When gaseous Mg(iPr-amd)2 (name: bis(N,N'-diisopropylacetamidinato)magnesium) is calculated with r²SCAN-D4//ωB97X-D3(BJ) (remark: not checked against measurements), the first vertical ionization energy is 6.39 eV and the AIE is 6.42 eV.
We ran CCSD(T)//ωB97X-D3(BJ) on gaseous Se(CF3) (name: (trifluoromethyl)selenium) (remark: not checked against measurements) and found that its first vertical ionization energy is 10.20 eV, its AIE is 9.95 eV, its VEA is 2.79 eV, its AEA is 2.96 eV and its anion vertical detachment energy is 3.13 eV.
When gaseous TeS (name: tellurium monosulfide) is calculated with r²SCAN-D4//ωB97X-D3(BJ) (remark: not checked against measurements), the first vertical ionization energy is 8.78 eV, the AIE is 8.80 eV, the VEA is 1.72 eV and the anion vertical detachment energy is 1.92 eV.
When gaseous GeClBr2 (name: dibromochlorogermyl radical) is calculated with CCSD(T)//ωB97X-D3(BJ) (remark: not checked against measurements), the first vertical ionization energy is 9.18 eV, the AIE is 8.17 eV, the VEA is 3.02 eV, the AEA is 3.86 eV and the anion vertical detachment energy is 4.45 eV.
We ran B2GP-PLYP-D3(BJ)//ωB97X-D3(BJ) on gaseous Pt(acac)2 (name: bis(acetylacetonato)platinum) (remark: not checked against measurements) and found that its first vertical ionization energy is 7.50 eV, its AIE is 7.32 eV, its AEA is -0.02 eV and its anion vertical detachment energy is 0.19 eV.
We ran CCSD(T)//ωB97X-D3(BJ) on gaseous B(CF3)Cl2 (name: dichloro(trifluoromethyl)borane) and found that its first vertical ionization energy is 12.43 eV and its AIE is 11.36 eV.
We ran PBE0-D3(BJ)//ωB97X-D3(BJ) on gaseous IMe (name: 1,3-dimethylimidazol-2-ylidene) and found that its first vertical ionization energy is 8.01 eV and its AIE is 7.60 eV.
We ran PBE0-D3(BJ)//ωB97X-D3(BJ) on gaseous c-C3H6 (name: cyclopropane) and found that its first vertical ionization energy is 10.78 eV and its AIE is 9.67 eV.
We ran r²SCAN-D4//ωB97X-D3(BJ) on gaseous TiOF2 (name: difluorooxotitanium) (remark: not checked against measurements) and found that its first vertical ionization energy is 12.06 eV, its AIE is 11.22 eV, its VEA is 1.56 eV, its AEA is 1.82 eV and its anion vertical detachment energy is 2.09 eV.
We ran ωB97M-V//ωB97X-D3(BJ) on gaseous Si(vinyl)4 (name: tetravinylsilane) (remark: not checked against measurements) and found that its first vertical ionization energy is 9.65 eV and its adiabatic ionization energy (AIE) including structural rearrangement of the cation is 7.55 eV.
We ran CCSD(T)//ωB97X-D3(BJ) on gaseous WHF5 (name: pentafluorohydridotungsten) (remark: not checked against measurements) and found that its first vertical ionization energy is 12.96 eV, its adiabatic ionization energy (AIE) including structural rearrangement of the cation is 8.92 eV, its VEA is 2.20 eV, its AEA is 3.16 eV and its anion vertical detachment energy is 3.70 eV.
We ran CCSD(T)//ωB97X-D3(BJ) on gaseous SiMe(NC4H8) (name: methyl(pyrrolidino)silicon) (remark: not checked against measurements) and found that its first vertical ionization energy is 7.89 eV and its AIE is 7.49 eV.
When gaseous InH3 (name: indium trihydride) is calculated with PBE0-D3(BJ)//ωB97X-D3(BJ) (remark: not checked against measurements), the first vertical ionization energy is 10.46 eV, the ionization energy (adiabatic, cation in loosely held pieces) is 9.46 eV, the VEA is 0.39 eV, the AEA is 0.58 eV and the anion vertical detachment energy is 1.16 eV.
We ran CCSD(T)//ωB97X-D3(BJ) on gaseous IrO2(OH)2 (name: dihydroxodioxoiridium) (remark: not checked against measurements; a large triples correction) and found that its first vertical ionization energy is 9.21 eV.
When gaseous ZrCp(NH2) (name: amido(cyclopentadienyl)zirconium) is calculated with ωB97M-V//ωB97X-D3(BJ) (remark: not checked against measurements), the first vertical ionization energy is 5.63 eV, the AIE is 5.61 eV and the VEA is 0.11 eV.
When gaseous GaH3(OH2) (name: aquatrihydridogallium) is calculated with ωB97M-V//ωB97X-D3(BJ) (remark: not checked against measurements), the first vertical ionization energy is 10.35 eV, the AIE is 9.21 eV, the electron affinity (adiabatic, anion in loosely held pieces) is 0.19 eV and the VDE of the anion (dissociated into weakly bound fragments) is 1.36 eV.